Computed values

At the r²SCAN+rVV10 level, an F atom (bonded to Ta, and to 2 Mo of the surface) of intact adsorbed TaF5 on bare Mo(110) (coverage 0.89 per nm²) (remark: partly dissociated, with a bond stretched by over 18%) shows a bonded F–Ta distance of 2.26 Å, an adsorbate–surface F–Mo bond length of 2.24 Å and a height relative to the topmost heavy atom of the surface before adsorption of 1.8 Å.